DFT results

When KPaV2O8 (space group P-3m1) is calculated with r²SCAN, the ΔE(VB1–VB2) is 0.00 eV.

We ran r²SCAN on Ti₄NiIr₃ intermetallic (space group I4/mmm) and found that its mean net atomic charge of Ti from Bader analysis is 1.48 e, its mean net atomic charge of Ni from Bader analysis is -0.74 e and its mean net atomic charge of Ir from Bader analysis is -1.73 e.

We ran r2SCAN+rVV10 on Ba₃GeAs₄ (space group Pnma) and found that its 44 component of the elastic stiffness tensor in Voigt notation is 20.9 GPa, its 55 component of the elastic stiffness tensor in Voigt notation is 17.2 GPa and its 66 component of the elastic stiffness tensor in Voigt notation is 29.4 GPa.

When RhPdCuAl intermetallic (space group F4̄3m) is calculated with r²SCAN, the mean net atomic charge of Rh from Bader analysis is -1.15 e, the mean net atomic charge of Pd from Bader analysis is -0.98 e, the mean net atomic charge of Cu from Bader analysis is 0.19 e and the mean net atomic charge of Al from Bader analysis is 1.94 e.

We ran r2SCAN+rVV10 on C₃₀H₃₀Gd₂N₂O₁₆ (space group P1̄) and found that its N 2p PDOS per atom integrated over occupied states is 2.9, its mean energy of the filled nitrogen 2p states measured from the valence band edge is -3.91 eV, its H 1s PDOS per atom integrated over occupied states is 0.6, its mean energy of the filled hydrogen 1s states measured from the valence band edge is -5.09 eV, its Gd 5d PDOS per atom integrated over occupied states is 1.1 and its mean energy of the filled gadolinium 5d states measured from the valence band edge is -3.44 eV.

We ran r²SCAN on CaYAu₂In₄ intermetallic (space group Amm2) and found that its 400–700 nm absorption cross section per volume of a sphere in water in the small-particle limit is 13 μm²/μm³ and its 700–1350 nm absorption cross section per volume of a sphere in water in the small-particle limit is 3.9 μm²/μm³.

We ran r2SCAN+U on rubidium lanthanum cerium oxide (Rb₃La₂CeO₆) (space group C2/m) and found that its formation energy relative to the convex hull is 0.0 meV/atom and its mass density is 5.45 g/cm^3.

We ran r2SCAN+rVV10 on C₁₀H₁₀O₆ (space group P1̄) and found that its C 2p PDOS per atom integrated over occupied states is 2.5, its mean energy of the filled carbon 2p states measured from the valence band edge is -5.67 eV, its H 1s PDOS per atom integrated over occupied states is 0.6, its mean energy of the filled hydrogen 1s states measured from the valence band edge is -6.42 eV, its O 2p PDOS per atom integrated over occupied states is 4.5 and its mean energy of the filled oxygen 2p states measured from the valence band edge is -5.00 eV.

When cesium cerium promethium sulfide (Cs₄CePm₃S₈) (space group R3̄m) is calculated with r2SCAN+rVV10, the mn* parallel to the (001) plane is 0.53 m_e and the effective electron mass in the c direction is 0.63 m_e.

We ran HSE06 on barium calcium germanide (BaCaGe) (space group P4/nmm) and found that its calculated smallest direct gap is 0.46 eV, its bandgap calculated with spin–orbit coupling (SOC) is 0.39 eV and its calculated minimum direct band gap with spin-orbit coupling is 0.39 eV.

We ran r²SCAN on ytterbium cobalt germanide (YbCoGe₂) (space group Cmcm) and found that its bulk modulus is 100 GPa.

We ran r²SCAN on BaSrIn (space group Pnma) and found that its Ba 5d projected DOS at the Fermi level (states/eV per Ba atom) is 0.93, its Sr 4d projected DOS at the Fermi level (states/eV per Sr atom) is 0.82, its In 5s projected DOS at the Fermi level (states/eV per In atom) is 0.023 and its In 5p projected DOS at the Fermi level (states/eV per In atom) is 1.83.

When BaRh4As2 (space group P42/mnm) is calculated with r²SCAN, the absorptive part of the interband relative permittivity at 0.5 eV is 44, the absorptive part of the interband relative permittivity at 0.75 eV is 39, the absorptive part of the interband relative permittivity at 1 eV is 37, the absorptive part of the interband relative permittivity at 1.25 eV is 36, the absorptive part of the interband relative permittivity at 1.5 eV is 36 and the absorptive part of the interband relative permittivity at 2 eV is 23.

We ran r2SCAN+rVV10 on Ca₂LaPaBi₄ intermetallic (space group P2/m) and found that its volume is 33.8 Å^3/atom.

When Sr₂CaPN (space group P4/mmm) is calculated with r²SCAN, the ΔHf is -1.05 eV per atom.

When lithium gold nitride (Li₇AuN₂) (space group Cmmm) is calculated with r²SCAN, the average Bader volume per Li atom is 3.6 Å^3, the average Bader volume per Au atom is 43.8 Å^3 and the average Bader volume per N atom is 29.4 Å^3.

When Cs3NbBr7 (space group Cm) is calculated with r2SCAN+rVV10, the mean net atomic charge of Cs from Bader analysis is 0.85 e, the mean net atomic charge of Nb from Bader analysis is 1.98 e and the mean net atomic charge of Br from Bader analysis is -0.65 e.

We ran r2SCAN+rVV10 on RbK2US4 (space group P2/m) and found that its electron effective mass along b is 8.2 m_e and its effective electron mass at 2° to the [101] direction is 50 m_e.

When K3MoCl6 (space group P21/c) is calculated with r2SCAN+U+rVV10 shifted to the HSE06 gap, the lowest photon energy with direct absorption coefficient α_dir ≥ 1 μm⁻¹ is 4.05 eV, the calculated absorption onset energy minus bandgap is 0.32 eV, the lowest photon energy with direct absorption coefficient α_dir ≥ 10 μm⁻¹ is 5.03 eV, the direct contribution to the absorption coefficient at 589 nm is 0.00 per μm and the theoretical maximum power conversion efficiency of a 0.5 μm thick solar cell from direct absorption is 0.0 %.

When La₆AsS₅ (space group C2/m) is calculated with r2SCAN+rVV10, the unscreened plasma frequency is 4.76 eV, the rms Fermi velocity ⟨v_F²⟩^(1/2) is 6.76 ×10⁵ m/s, the ρλ is 15.2 ×10⁻¹⁶ Ω m², the minimum plasma frequency is 4.67 eV, the ωp,max is 4.84 eV and the resistivity scaling figure of merit ρλ for the best axis is 14.8 ×10⁻¹⁶ Ω m².

When rubidium titanium fluoride (RbTiF₅) (space group Imma) is calculated with r2SCAN with spin–orbit coupling, the spin-orbit-induced spin splitting in the valence band is 0.00 meV, the VB spin-splitting coefficient α is 0.00 eV Å, the spin-splitting energy ΔE (CB) is 0.00 meV and the conduction-band spin-splitting coefficient α is 0.00 eV Å.

We ran r²SCAN on LaNiSn₃ intermetallic (space group I4mm) and found that its bulk modulus is 75 GPa.

When Rh₄SiB (space group C2/c) is calculated with r²SCAN, the absorptive part of the interband relative permittivity at 0.5 eV is 97, the absorptive part of the interband relative permittivity at 0.75 eV is 68, the absorptive part of the interband relative permittivity at 1 eV is 46, the absorptive part of the interband relative permittivity at 1.25 eV is 36, the absorptive part of the interband relative permittivity at 1.5 eV is 28 and the absorptive part of the interband relative permittivity at 2 eV is 18.

We ran r²SCAN on vanadium manganese silicide (V₂MnSi) (space group Ama2) and found that its ΔHf is -0.47 eV per atom.